DFT results

crystal; space group; theory; average QTAIM charge of Ca [e]; average QTAIM charge of Ir [e]; average QTAIM charge of In [e]
Ca-Ir-In compound Ca2IrIn3; P6_3/mmc; r2SCAN meta-GGA; 1.34; -1.64; -0.35